formula; symmetry; case; method; remark; result
Fe6ZrGe4(0001) surface; R-3m; film thickness 6.6 Å; r²SCAN+rVV10; not the ground state; largest single-site spin moment (m_max) 2.956 μB
Mg4As7P; P1; -; vdW-DF-cx; -; electron effective mass 0.47 m_e
CuPN2; I-42d; Hf substituting for Cu, 1 in 10; AM05; doubtful: the moment doesn't fit the electron count, so bands are partly filled on this k-mesh; "calculated width of the largest electronic gap close to EF 1.311 eV; calculated gap between the highest occupied and lowest unoccupied levels 0.000 eV"
LaRh2SbAs(100) surface; P4/nmm; film thickness 4.4 Å; vdW-DF-C09; doubtful: it includes the strain energy of another functional's geometry; γ_surf 1.21 J/m2
BaSrSi(110) surface; F-43m; film thickness 5.5 Å; DFT-PBEsol; -; γ_surf 0.48 J/m2
SiTe; Cmc2_1; -; r²SCAN+D4; -; volume 28.9 Å^3/atom
double perovskite Ca2CoTeO6; -; neutral O monovacancy (site 1 of 3), 40-atom cell, chemical potentials of the pure elements; DFT-r2SCAN; -; energy of formation 3.41 eV
La4Fe4Si5Ge3; Cm; -; DFT-r2SCAN; -; calculated electronic band gap 0.00 eV
MgSc4Ag5; P4/mmm; Y atom occupying a Sc lattice site (site 2 of 2), on 1 of 16 sublattice sites; r²SCAN+D3(BJ); -; N(E) within ~0.4 eV of EF 0.743 states/eV per atom
Ti4RuFe3; P4/mmm; -; mBEEF; doubtful: it includes the strain energy of another functional's geometry; enthalpy of formation -0.52 eV/atom
Co2AsTe2; P63/mmc; sheet, 3 layers; HSE03; -; calculated electronic band gap 0.00 eV
Ag3Zn4Al2; C2/m; neutral Zn monovacancy (next to 6 Ag, 2 Al and 4 Zn), 36-atom cell, chemical potentials of the pure elements; DFT (LDA); doubtful: it includes the strain energy of another functional's geometry; energy of formation 0.78 eV
ferroelectric LiNbO3; -; Ga atom occupying a Li lattice site, on 1 of 8 sublattice sites; DFT (LDA); doubtful: the moment doesn't fit the electron count, so bands are partly filled on this k-mesh; "total spin moment per cell 0.536 μB; largest single-site spin moment (m_max) 0.088 μB"
K3NO3; I4cm; Sr atom occupying a K lattice site (6-fold site), 16.7% Sr doping; TASK; -; "calculated width of the largest electronic gap close to EF 3.992 eV; calculated gap between the highest occupied and lowest unoccupied levels 0.000 eV"
LaAg2O4; I4_1/a; neutral He in an interstitial position, 28 atoms/cell; rev-vdW-DF2; -; N(E) within ~0.4 eV of EF 0.462 states/eV per atom
Ru3Pt2Ag(010) surface; Cm; film thickness 8.1 Å; r²SCAN+SOC; doubtful: it includes the strain energy of another functional's geometry; γ_surf 2.29 J/m2